Crystal & Symmetry & System & Method & Remark & Result \\
\hline
rhombohedral Ac3N2 (actinium nitride) & R-3m & neutral vacant nitrogen site, N-rich limit & r2SCAN & - & ΔEf 2.92 eV \\
Mg3TeSe2 & Cmc21 & - & the study of doping limits (r2SCAN+rVV10, against HSE06's band edges) & - & p-type doping limit above the VBM 0.43 eV; n-type Fermi-level limit below EC -0.37 eV; lower of the n-type and p-type doping limits -0.37 eV \\
tetragonal Sr4Ti3O10 (strontium titanium oxide) & I4/mmm & cesium incorporated on the strontium sublattice & the study of a defect (r2SCAN, along one configuration coordinate) & - & defect emission linewidth (FWHM) at room temperature 0.72 eV; defect Huang-Rhys factor S 22.3 \\
monoclinic Y2HgO4 (yttrium mercury oxide) & C2/m & (001) slab & r2SCAN & - & ionization potential (IP) 6.37 eV \\
rhombohedral Ag2ZnC2O6 & R-3 & - & the study of doping limits (r2SCAN, against HSE06's band edges) & - & n-type Fermi-level limit below EC 1.19 eV; p-type doping limit above the VBM 0.49 eV \\
orthorhombic intermetallic ScAl2(131) slab & Cmmm & - & r2SCAN & - & work function Φ 4.10 eV \\
V2GaC & P63/mmc & (0001) surface & the study of adsorption in HSE06 (starting from r2SCAN's structures) & - & Ead of H using HSE06 -1.15 eV; Ead of Cl using HSE06 -2.71 eV; ΔΔE_ads(H − Cl) from HSE06 hybrid DFT 1.55 eV \\
Ti2MoIn & Fm-3m & (110) surface & r2SCAN & - & surface formation energy 1.96 J/m2 \\
cubic intermetallic GdAu2In & Fm-3m & - & r2SCAN & - & formation enthalpy -0.74 eV atom⁻¹ \\
B3 CaS & - & - & r2SCANh & - & magnetic moment 0.00 μB/atom \\
orthorhombic BaSrPb2O6 (barium strontium lead oxide) & Pmc2_1 & - & r2SCAN & - & shear modulus μ 56 GPa; Young modulus 146 GPa \\
hexagonal AgAuAl2O4 (silver gold aluminum oxide) & P-6m2 & - & r2SCAN & - & electron effective mass for density of states calculations 0.71 m_e; hole density-of-states effective mass 3.88 m_e; smallest splitting between the lowest and next conduction bands near the conduction band minimum 1.52 eV; effective electron mass mn* in the direction of lowest mass 0.29 m_e; maximum directional electron effective mass 1.18 m_e; energy separation between the CBM and the opposite-spin conduction band edge 0.00 eV \\
Sc2TiIr5B2 & P4/mbm & - & r2SCAN & - & volume 13.6 Å^3/atom \\
Hf2Cu2Ga3 & Cmcm & (112) surface & r2SCAN & on (112), N next to Hf, H to Cu and Hf & dissociation barrier of adsorbed NH3 (r2SCAN) 1.06 eV; r²SCAN transition state energy for dissociative chemisorption of NH3 -0.404 eV \\
La4AsTe3 & Cmmm & - & r2SCAN+rVV10 & - & magnetic moment 0.00 μB/atom \\
rhombohedral ZnGa2O4 (zinc gallium oxide) & R-3 & - & r2SCAN & - & magnetic moment 0.00 μB/atom \\